According to rev-vdW-DF2, the reaction TiBr4* + H* → TiBr3* + HBr* on Si-terminated C54-TiSi2(111) precovered with 17.6 H per nm² (1.36 nm² cell) (remark: this method missed its lab check on clean surfaces' barriers; the surface itself rearranges; an adsorbed state may be short-lived; the layer has a lower arrangement that the search missed; the barrier may be too high, as the path starts above the reactants' lowest state; the layer rearranges into a higher form than its reference, and a lower one may exist; the search may have missed a lower arrangement of the layer; may include a further rebuilding of the surface; the path's real top is probably higher; only an estimate, as no saddle converged) has an activation energy relative to the separately adsorbed reactants of 2.22 eV.
At the rev-vdW-DF2 level, an ordered monolayer of the carboxylic acid C9H18O2 (R-COOH → RCOO* + ½ H2, R = octyl) on clean RuAl(110) (molecular coverage 5.32 nm⁻², 2 per periodic cell) (remark: this kind of calculation missed its lab check; r2SCAN+rVV10's magnetism here may be an artefact) shows a film thickness from the topmost atom of the uncoated substrate to the topmost atom of the monolayer, ignoring hydrogen of 11.5 Å.
At the r2SCAN+rVV10 level, the ligand transfer F* + SiHCl(CH3)2 → H* + SiFCl(CH3)2, which hands H to a top In atom (originally bonded to 6 F) on (01-12) InF3 (1.17 nm^2 surface supercell) (remark: not checked against measurements; other bonds change too) shows an energy of reaction between the separated reactants and the separated products of -0.11 eV, a final-state energy before desorption, relative to the separated reactants of -1.03 eV and a reaction energy of the product desorption step of 0.92 eV.
At the DD-r2SCAN level, Al on Hf's site next to Sn on Hf's site in monoclinic HfO2 in P21/c (in its lowest form at each charge) (remark: not checked against measurements) shows a lowest principal value of the force dipole tensor at defect charge q = -3, Fermi level at the top of the valence band (positive when it dilates the crystal) of 1.5 eV, a median eigenvalue of Pij for q = -3 and EF = Ev (positive = lattice expansion) of 14.4 eV and a P1 in the -3 charge state for EF = Ev (elastic dipole principal values ordered P1 ≥ P2 ≥ P3, positive for dilatation of the crystal) of 30.2 eV.
At the RPBE on r2SCAN geometries level, the B knock-on in BN in F-43m, #216 (4-fold coordinated by N, 184 atoms in the cell, 0 K, knock-on direction ≈3° from [-1-1-1] and 68° from an outward bond vector, N atom 4.7 Å ahead and 0.2 Å off that line, one run with recoil energy 61.6 eV) (remark: not checked against measurements) shows a trajectory maximum of E_pot − E_pot(perfect crystal) of 43.96 eV.
At the HSE06 ΔSCF on r2SCAN geometries level, a Ga atom (with a share of the trapped electrons; neighbours O at 1.89, 1.91 and 1.92 Å; nearest metal Ga at 2.44 Å; 4.76 Å from the defect) at interstitial H (charge -1; as a hydroxyl; nearest metals Ga at 2.2 Å, In at 2.6 Å, Ga at 2.8 Å, Ga at 2.8 Å and Ga at 3.1 Å) in amorphous In-Ga oxide (In:Ga = 1:5) (remark: not checked against measurements; a learned potential made the glass; metals trap two of the electrons, and in HSE06 such forms are almost never as stable as charge +1; includes a lasting rearrangement of the glass; without the cell's charged background, about 0.2 eV higher per unit of positive charge) shows a Ga 2p BE shift vs. mean Ga BE of the defect-free film of -0.86 eV.
At the HSE06 on r2SCAN geometries level, an O atom (bonded to 3 In at 2.05 to 2.15 Å) in amorphous In-Ga-O with In:Ga = 2:1 (quenched, defect-free, sample ID 7) (remark: such values missed their lab check; a learned potential made the glass) shows a ¹⁷O quadrupole coupling C_Q (eQV_zz/h) of 3.85 MHz.
According to TASK, interstitial In atom in the vicinity of the a-HfO2/a-In3GaZn2O8 interface (1.0 Å into the amorphous HfO2 from interface 1, bonded to 4 O at charge +3, bonded to 1 In + 3 O at charge +1) (remark: one site in one model; includes a wider rearrangement of the stack; not converged with the cell's size; the same calculation in HSE06 missed its lab check) has an effective correlation energy U_eff at charge state +2 of -0.50 eV.
At the r2SCAN + transition-state theory level, H interstitial in amorphous In-Ga-Zn-O (In:Ga:Zn = 2:2:1) (structure 6, 168 atoms per cell) (remark: a learned potential made the glass; the activation energy is too high, to judge by measurements; corrected for the glass's own relaxation) shows a diffusion activation energy of the defect (charge state +1, 100–400 °C) of 1.06 eV and a lg(D0 / cm² s⁻¹), charge state +1, Arrhenius fit over 100–400 °C of -2.2.
According to r2SCAN, Ta_Ti-doped cubic SrTiO3 (Pm-3m) at 12.5% Ti-site occupancy (2.1×10^21 cm^-3) (periodic charge-neutral doping, pristine r2SCAN lattice constants, SOC not included) (remark: not checked against measurements; forms that distort the whole host were lower) has an Ev(doped) − Ev(undoped) for the lowest sublevel of the split edge of -0.321 eV, a spectral weight (SW) of the lowest of the levels split from the top of the valence band of 27 %, an energy of the second-lowest VBM-derived level in the doped crystal relative to the undoped VBM of -0.123 eV and a spectral weight in the next-to-lowest level arising from valence band edge splitting of 72 %.
According to LAK on r2SCAN geometries, an In atom (with a share of the trapped electrons; neighbours O at 2.15, 2.15, 2.16 and 2.32 Å; nearest metal Ga at 2.96 Å; 1.74 Å from the defect) at an O vacancy (charge 0; the missing O was bonded to 3 In and 1 Ga; nearest metals In at 1.7 Å, Ga at 1.8 Å, In at 2.2 Å, In at 2.6 Å and Ga at 3.0 Å) in amorphous In-Ga-O with In:Ga = 1:1 (remark: such values missed their lab check, which had only other elements; a learned potential made the glass) has a ¹¹⁵In NMR quadrupolar coupling parameter C_Q of 153 MHz and an electric field gradient asymmetry parameter of 0.54.
At the rev-vdW-DF2 level, S absorbed interstitially just under the (0001) surface of Ti (1.9 S atoms/nm², lowest-energy site 2.15–4.3 Å below the surface) (remark: magnetic, but relaxed without spin) shows a height h of S above the top atoms of the bare surface of -3.22 Å, a shortest d(S–Ti) of 2.31 Å and a Bader charge on S of -1.66 e.
At the r2SCAN + one-dimensional multiphonon theory with HSE06 coupling level, a complex of Si-site Ge and interstitial H in alpha-quartz SiO2 (spin-polarized, total moment 0 μB at charge state +1 and 1 μB at charge state 0) (remark: it has rearranged away from the named sites; one charge is never the lowest (negative U); one vibration describes it poorly; the carrier changes its orbital on the way; depends on where the coupling is taken; such values missed their lab check badly, and real capture can be far faster) shows a hole capture cross section by direct multiphonon emission at 300 K for the defect in charge state 0 of 3e-17 cm².
According to CCSD(T)//ωB97X-D3(BJ), the gas-phase dissociative ionization e⁻ + MoO2Cl(NMe2) → MoOCl(NMe2)⁺ + O + 2 e⁻ (remark: not checked against measurements; some of this molecule's thresholds have a large triples correction) has a reaction threshold energy from thermochemistry at 0 K of 13.96 eV.
According to transition-state theory on ωB97M-V//r2SCAN+rVV10, the ligand transfer F* + Hacac → acac* + HF, which hands acac to the added Hf atom (originally bonded to 6 F) on HfF4(100) slab with one more HfF4 unit (1.52 nm^2 surface supercell) (remark: r2SCAN+rVV10 missed its lab check on barriers; a higher saddle may lie on the way; a lower path may exist) has a log10 of the rate constant (s⁻¹) from the adsorbed state at 150 °C of -8.5, a log10 of the rate constant (s⁻¹) from the adsorbed state at 250 °C of -4.4 and a log10 of the rate constant (s⁻¹) from the adsorbed state at 350 °C of -1.6.
According to HSE06 on r2SCAN geometries, an O atom (bonded to 3 In; 3.10 Å from the defect) at an O vacancy holding one H (charge -1; as H on metal; the missing O was bonded to 1 In and 3 Zn; nearest metals Zn at 2.2 Å, Zn at 2.2 Å, Zn at 2.2 Å, In at 2.3 Å and Zn at 2.7 Å) in amorphous In-Zn-O with In:Zn = 1:1 (remark: such values missed their lab check; a learned potential made the glass; it may ionize in a larger cell; metals trap two of the electrons, and in HSE06 such forms are almost never as stable as charge +1) has a ¹⁷O quadrupole coupling C_Q (eQV_zz/h) of 2.57 MHz.
At the HSE06 level, a-HfO2/a-Al2O3 interface with a nearby oxygen vacancy (within a-HfO2, 4.1 Å beyond interface 1, first shell of 3 Hf) (remark: one site in one model; not converged with the cell's size; a lower structure may be missing; this method missed its lab check) shows a thermodynamic transition level ε(+2/+1) relative to the valence band maximum of amorphous HfO2 of 3.34 eV, a CTL (+2/+1) depth below the a-HfO2 CBM of 2.22 eV, a thermodynamic transition level ε(+2/+1) relative to the valence band maximum of amorphous Al2O3 of 3.51 eV and a CTL (+2/+1) depth below the a-Al2O3 CBM of 1.93 eV.
According to TASK on r2SCAN geometries, the F-43m phase of AlAs with Se-for-As substitution at 6.25% of the As positions (doping level 1.4×10²¹ cm⁻³) (periodic charge-neutral doping, pristine r2SCAN lattice constants, SOC not included) (remark: not checked against measurements) has a height of the Fermi level above the conduction band bottom in the undoped crystal with the same free-electron density and a uniform neutralising background of 0.542 eV.
According to DLPNO-CCSD(T)/CBS//B3LYP-D4 plus ωB97M-V/SMD solvation, the aq. reaction forming SiF3(OH) plus Ga(OH)3(H2O) from H2O plus SiF3(OGa(OH)2(H2O)) (1 M in pure H2O, no dissociation, no explicit solvent waters) (remark: checked against only a few measurements) has a Gibbs free energy change for the reaction at 25 °C of 20.6 kJ mol⁻¹.
According to TASK, interstitial H near the interface of ZrO2/SiO2 on Si(001) (1.0 Å inside the amorphous ZrO2 layer from interface 3 (second SiO2/ZrO2 boundary), coordinated by 1 O when q = +1 and by 2 Zr when q = -1) (remark: one site in one model; one charge is only metastable; the H stays a proton, with its electrons on the stack's own atoms; the same calculation in HSE06 missed its lab check) has an E(+1/0) − EV, with EV of Si of 1.71 eV.
At the rev-vdW-DF2 level, CH3CH2I adsorbed on Ru(0001) precovered with 1.3 cod per nm² (1.59 nm² cell, cod: 1,5-cyclooctadiene) shows a net Bader charge of the adsorbate of 0.02 e, a Δφ on adsorption of -0.30 eV and a highest harmonic vibrational frequency of the adsorbate of 3030 1/cm.
According to r2SCAN+rVV10, a wurtzite-phase Ga0.67Sc0.33N(0001) layer between two iridium (111) contacts held at the same potential (8-cation-plane alloy film, zigzag-chain minority-cation order, Ir (fcc) strained to match, abrupt contacts, single-domain state, planes indexed from the contact P points away from) (remark: not checked against measurements) has an out-of-plane polar cation–anion displacement in cation layer 1 of 0.58 Å, an out-of-plane polar cation–anion displacement in cation layer 2 of 0.59 Å, an out-of-plane polar cation–anion displacement in cation layer 3 of 0.59 Å, an out-of-plane polar cation–anion displacement in cation layer 4 of 0.59 Å, an out-of-plane polar cation–anion displacement in cation layer 5 of 0.59 Å and an out-of-plane polar cation–anion displacement in cation layer 6 of 0.59 Å.
At the r2SCAN+rVV10 level, one Ar atom in glassy Hf2Si2O5N2 (remark: not checked against measurements; a learned potential made the glass; in some cells what the saddle joins is unconfirmed, or the top is approximate, as no saddle converged, or the energy may include a settling of the glass) shows a median diffusion activation energy ED (5 cells, maximum along the most favourable pathway through the glass, measured from the most stable site) of 3.22 eV and a ZPE-corrected diffusion barrier (highest point on the lowest-barrier path through the glass, relative to the most stable site, median of 5 cells) of 3.23 eV.
At the harmonic transition-state theory on rev-vdW-DF2 level, SiH2I2* → SiH2I* + I* on Co/Si-terminated CoSi(100) with 2.6 acac per nm² (1.56 nm² cell, acac: acetylacetonate) (remark: this method missed its lab check on clean surfaces' barriers; it may split as it lands) shows a lg(k_fwd/s⁻¹) at 200 °C of 10.2, a lg(k_fwd/s⁻¹) at 300 °C of 10.6 and a lg(k_fwd/s⁻¹) at 400 °C of 11.0.